{"formula": "amorphous In-Zn oxide (In:Zn = 1:2)", "case": "O atom (neighbours Zn at 1.97 Å (which has 4 O), Zn at 1.98 Å (4 O), In at 2.10 Å (6 O), In at 2.27 Å (6 O)), defect-free, quenched sample 5, 1 eV broadening, energy scale calibrated to ZnO's measured peak", "xc": "LAK with a full core hole on r²SCAN geometries", "remark": "not checked against measurements; a learned potential made the glass", "O K-edge XAS peak cross-section (1st of 4 peaks) [Mb]": 0.97, "O K-edge absorption cross section at the 2nd of 4 peaks [Mb]": 0.86, "O K-edge XANES intensity at the top of peak 3 of 4 (as a cross section) [Mb]": 0.87, "O K-edge absorption cross section at the 4th of 4 peaks [Mb]": 0.39}
{"formula": "low-density amorphous structure of InGaZnO4 at 5.53 grams per cubic centimetre", "case": "O atom (neighbours Ga at 1.84 Å (which has 4 O), Zn at 1.96 Å (4 O), In at 2.16 Å (5 O), Zn at 2.18 Å (5 O)), no defects, quench #6, broadening = 1 eV, energy calibrated to expt. ZnO peak", "xc": "r²SCAN with a full core hole", "remark": "not checked against measurements; a learned potential made the glass", "O K-edge XAS peak cross-section (1st of 2 peaks) [Mb]": 1.21, "O K-edge absorption cross section at the 2nd of 2 peaks [Mb]": 0.43}